InGaZnO4 with an amorphous structure, Ga atom (bonded to 4 O at 1.80 to 1.91 Å), quenched structure 2, no defects by r²SCAN with semicore states (remark: such values missed their lab check; a learned potential made the glass) -> ⁷¹Ga C_Q 30.0 MHz
amorphous Ga2O3, Ga atom (bonded to 4 O; 3.40 Å from the defect) at interstitial H (charge -1; as a hydroxyl; nearest metals Ga at 2.4 Å, Ga at 2.5 Å, Ga at 2.5 Å, Ga at 2.6 Å and Ga at 2.9 Å) by HSE06 on r²SCAN geometries (remark: such values missed their lab check; a learned potential made the glass; metals trap two of the electrons, and in HSE06 such forms are almost never as stable as charge +1) -> ⁷¹Ga C_Q -20.2 MHz
amorphous In-Ga-Zn-O (In:Ga:Zn = 1:3:2), Ga atom (bonded to 4 O at 1.83 to 1.88 Å), quenched structure 2, no defects by HSE06 on r²SCAN geometries (remark: such values missed their lab check; a learned potential made the glass) -> ⁷¹Ga C_Q -13.8 MHz
amorphous ternary oxide containing gallium and zinc in a mole ratio of 1 to 1, Ga atom (bonded to 4 O at 1.80 to 1.92 Å), quenched structure 2, no defects by r²SCAN with semicore states (remark: such values missed their lab check; a learned potential made the glass) -> ⁷¹Ga C_Q -13.7 MHz